{"formula": "a-InGaZnO4 (cooling rate 270 K/ps)", "case": "O atom (bonded to 2 In and 1 Zn; 3.36 Å from the defect) at an O vacancy (charge 0; the missing O was bonded to 1 In, 1 Ga and 2 Zn; nearest metals Zn at 1.8 Å, Ga at 1.9 Å, In at 2.0 Å, Zn at 2.5 Å and Zn at 3.7 Å)", "xc": "r2SCAN", "remark": "not checked against measurements; a learned potential made the glass; with the core hole its sign may differ", "initial-state O 1s core-level shift (CLS) from the mean O binding energy in the defect-free film [eV]": 0.24, "defect-induced initial-state shift in the O 1s binding energy of the same atom [eV]": 0.16}